DFT results

SnSi$_{2}$O$_{6}$ [C2, monoclinic], in the Si$_{2}$GeO$_{6}$ lattice by DFT (PBEsol) -> ε(0) 6
RbKBrI [P4/mmm, tetragonal], under biaxial strain of -0.8% in the (110) plane by DFT (PBEsol) -> ε(0) 7